Computed values

Task: estimate the GGA-PBEsol result for FeCoNi2 (I4/mmm).
Answer: volume 10.6 Å³/atom

Q: What does PET-OMAD-S (machine-learned potential) give for Y4SnPTe2 (No. 74)?
A: The volume is 26.9 Å³/atom.